Calculated properties

Cu(111) (clean surface), reaction Ru(tmm)(CO)3 → Ru(tmm)(CO)2* + CO* (Ru(tmm)(CO)3 = tricarbonyl(trimethylenemethane)ruthenium) at a full inhibitor layer of hexanethiol (bound by HexSH → C6H13S* + ½ H2; 6.1 per nm²), 1.48 nm² cell, gas at 10 Pa by transition-state theory on rev-vdW-DF2//r2SCAN+rVV10 (remark: not checked against measurements; a surface atom is drawn up, over an unknown barrier; from a constrained structure, not a true saddle; the final products' energy is unknown; with estimated vibrations) -> log10(net TOF / s⁻¹) at 150 °C, without competing reactions -103.9, log10(net TOF / s⁻¹) at 250 °C, without competing reactions -84.3, log10(net TOF / s⁻¹) at 350 °C, without competing reactions -70.9